{"formula": "SrMoF6", "sg": "R-3", "xc": "r2SCAN", "a [Å]": 6.164, "lattice constant c [Å]": 15.15, "ρ [g/cm³]": 2.974, "mean nearest-neighbour distance [Å]": 2.018}